Calculations on hexagonal Ga6In2Y (space group P6/mmm) with PBEsol (remark: doubtful) yield a mean distance to the nearest neighbour of 2.780 Å, a lattice constant a of 8.002 Å and a lattice constant c of 3.262 Å. Calculations on tetragonal ordered Ga0.5Al0.5As (space group P-4m2) (under +3.6% shear between [100] and [001]) with PBEsol yield a mean distance to the nearest neighbour of 2.437 Å, a shortest distance from As to its first shell of neighbours of 2.434 Å and a longest distance from As to its first shell of neighbours of 2.474 Å. Calculations on rhombohedral Cr6Zr7 (space group R-3m) (cell parameters taken from Ta7Cr6) with r2SCAN yield a mean distance to the nearest neighbour of 2.574 Å and a mean distance from the Zr site to its first shell of neighbours of 2.926 Å. Calculations on CaIrAl4Si2 (space group P4/mmm) (+2.4% shear strain between [100] and [001]) with r2SCAN yield a mean distance to the nearest neighbour of 2.543 Å, a shortest distance from Ca to its first shell of neighbours of 3.131 Å and a longest distance from Ca to its first shell of neighbours of 3.524 Å. With HSE06, we obtain for Pb4MnSe2Te3 (space group I4mm) (+2.4% biaxial strain in the (001) plane, other dimensions held) (remark: not the ground state) a mean distance to the nearest neighbour of 2.958 Å, a shortest distance from Mn to its first shell of neighbours of 2.627 Å and a longest distance from Mn to its first shell of neighbours of 3.230 Å. Calculations on PbMg2Cl6 (space group P-31m) (+1.12% shear strain between [1-100] and [11-20]) with HSE06 yield a mean distance to the nearest neighbour of 2.547 Å, a shortest distance from Mg to its first shell of neighbours of 2.499 Å and a longest distance from Mg to its first shell of neighbours of 2.509 Å. Calculations on orthorhombic KNi2P2Sb2 (space group Immm) (under +4.5% shear between [010] and [001]) with r2SCAN yield a mean distance to the nearest neighbour of 2.463 Å, a shortest distance from Sb to its first shell of neighbours of 2.508 Å and a longest distance from Sb to its first shell of neighbours of 2.604 Å. With PBEsol, we obtain for a two-dimensional crystal of BiSbTe3 (uniaxial strain of +4% parallel to the shortest primitive vector, no Poisson relaxation) a mean distance to the nearest neighbour of 3.022 Å, a height between the outermost atoms of 7.285 Å, a shortest distance from Te to its first shell of neighbours of 2.928 Å and a longest distance from Te to its first shell of neighbours of 3.213 Å. With PBEsol, we obtain for tetragonal ErGa4Ti2 (space group I4/mmm) (ε_biax = +1.5% in the (001) plane, all other strains zero) a mean distance to the nearest neighbour of 2.719 Å, a shortest distance from Er to its first shell of neighbours of 2.898 Å and a longest distance from Er to its first shell of neighbours of 2.898 Å. With r2SCAN, we obtain for rhombohedral Al8CoMo2Pt (space group R3) (ε_biax = -4.5% in the (10-10) plane, all other strains zero) a mean distance to the nearest neighbour of 2.506 Å, a shortest distance from Al to its first shell of neighbours of 2.425 Å and a longest distance from Al to its first shell of neighbours of 2.914 Å. Calculations on Sr2IrPtSi2 (space group P-4m2) (+5.4% shear strain between [100] and [001]) with r2SCAN yield a mean distance to the nearest neighbour of 2.672 Å, a shortest distance from Sr to its first shell of neighbours of 3.177 Å and a longest distance from Sr to its first shell of neighbours of 3.460 Å. With r²SCAN+rVV10, we obtain for orthorhombic MoS3 (space group Pnma) (ε_biax = +2.4% in the (001) plane, all other strains zero) a mean distance to the nearest neighbour of 2.189 Å, a shortest distance from S to its first shell of neighbours of 2.102 Å and a longest distance from S to its first shell of neighbours of 2.534 Å. With r2SCAN, we obtain for AlB2-type B2Nb (under +2.25% shear between [1-100] and [11-20]) a mean distance to the nearest neighbour of 1.992 Å, a shortest distance from B to its first shell of neighbours of 1.773 Å and a longest distance from B to its first shell of neighbours of 1.810 Å. Calculations on CrCu5 (space group Cmmm) (on the lattice of CrNi5) with PBEsol yield a mean distance to the nearest neighbour of 2.440 Å and a mean distance from the Cu site to its 12 nearest neighbours of 2.454 Å. With HSE06, we obtain for rhombohedral AlB2LuO6 (space group R-3) (ε_biax = +2.4% in the (0001) plane, all other strains zero) a mean distance to the nearest neighbour of 1.535 Å, a shortest distance from B to its first shell of neighbours of 1.386 Å and a longest distance from B to its first shell of neighbours of 1.386 Å. Calculations on hexagonal CrO2Sn (space group P63/mmc) (↑↑↓↓ spin order) with PBEsol yield a mean distance to the nearest neighbour of 2.080 Å. Calculations on orthorhombic Ga2Mn3Ni3 (space group Pmmm) (cell parameters taken from Ni3Zn3Ga2) with PBEsol yield a mean distance to the nearest neighbour of 2.535 Å and a mean distance from the Mn site to its 12 nearest neighbours of 2.598 Å. With r2SCAN, we obtain for trigonal In2Pb7 (space group P-31m) (cell parameters taken from In2Sn7) a mean distance to the nearest neighbour of 3.340 Å and a mean distance from the Pb site to its 12 nearest neighbours of 3.382 Å. Calculations on NaTaF6 (space group Fm-3m) (+3% biaxial strain in the (111) plane, other dimensions held) with HSE06 yield a mean distance to the nearest neighbour of 1.969 Å, a shortest distance from Ta to its first shell of neighbours of 1.910 Å and a longest distance from Ta to its first shell of neighbours of 1.910 Å. With r2SCAN, we obtain for orthorhombic CuO2Sr (under +1.12% shear between [001] and [100]) a mean distance to the nearest neighbour of 2.043 Å, a shortest distance from Sr to its first shell of neighbours of 2.488 Å and a longest distance from Sr to its first shell of neighbours of 2.686 Å. Calculations on orthorhombic ordered Sr0.5Ca0.5MgAg2 (space group Pmm2) (ε_biax = +2.4% in the (010) plane, all other strains zero) with r2SCAN yield a mean distance to the nearest neighbour of 2.917 Å, a shortest distance from Ca to its first shell of neighbours of 3.196 Å and a longest distance from Ca to its first shell of neighbours of 3.967 Å. Calculations on a two-dimensional crystal of SeSn (strained +6% along both in-plane axes) with PBEsol yield a mean distance to the nearest neighbour of 2.673 Å, a height between the outermost atoms of 2.675 Å, a shortest distance from Se to its first shell of neighbours of 2.673 Å and a longest distance from Se to its first shell of neighbours of 3.472 Å. Calculations on tetragonal BaCu2O2 (space group I41/amd) (cell parameters taken from SrCu2O2) with r2SCAN yield a mean distance to the nearest neighbour of 1.946 Å and a mean distance from the Ba site to its 6 nearest neighbours of 2.655 Å. With r2SCAN, we obtain for SrLaGa8 (space group C2/m) (+1.5% biaxial strain in the (001) plane, other dimensions held) a mean distance to the nearest neighbour of 2.737 Å, a shortest distance from Ga to its first shell of neighbours of 2.521 Å and a longest distance from Ga to its first shell of neighbours of 2.648 Å.